First-principles data

r2SCAN+U run on MoBeF5 [C2/c, monoclinic] finished: net magnetic moment = 0.00 μB/atom
r2SCAN+U shifted to the HSE06 gap run on barium iron tantalate (Ba2FeTaO6) [Fm-3m, cubic] finished: refractive index at long wavelengths = 2.17, electronic permittivity = 4.70, refractive index at 589 nm = 2.25, Abbe number = 19, onset of direct absorption at 1 per μm = 3.50 eV, calculated onset above band gap = 0.06 eV
r2SCAN run on Mg3O(CO3)2 [I-42m] finished: bulk over shear modulus = 1.99, longitudinal sound speed = 7.69 km/s, transverse sound speed = 4.22 km/s, mean sound speed = 4.70 km/s, Debye temperature = 593 K, minimum lattice thermal conductivity = 1.6 W/(m K)
r2SCAN+rVV10 run on InScMgI6 [P312, trigonal] finished: electrons per atom (filled shells, Sc 3d) = 1.6, electrons per atom (filled shells, In 5s) = 1.9, band centre from the valence band top (filled shells, In 5s) = -2.87 eV, electrons per atom (filled shells, In 5p) = 1.0, electrons per atom (filled shells, I 5p) = 5.4, band centre from the valence band top (filled shells, I 5p) = -2.42 eV
r2SCAN run on AuPd2Mg3Y3 [P-62m, hexagonal] finished: states at the Fermi level per eV per atom of its element (Y 4d) = 1.40, states at the Fermi level per eV per atom of its element (Pd 4d) = 0.14, states at the Fermi level per eV per atom of its element (Au 5d) = 0.078
r2SCAN+U+rVV10 run on V3SI7 [Cm, monoclinic] finished: sizes of spin moments (with spin-orbit coupling, V) = 1.90 μB, net spin moment (with spin-orbit coupling) = 6.03 μB per formula unit
r2SCAN run on Ga3Pt4Sr2Ge [P-4m2, tetragonal] finished: states at Fermi level with spin-orbit coupling = 0.49 per eV per atom
r2SCAN+U+rVV10 run on MnGeBr4 [C2/m, monoclinic] finished: bulk over shear modulus = 1.92, longitudinal sound speed = 2.82 km/s, transverse sound speed = 1.57 km/s, mean sound speed = 1.75 km/s, Debye temperature = 171 K, minimum lattice thermal conductivity = 0.36 W/(m K)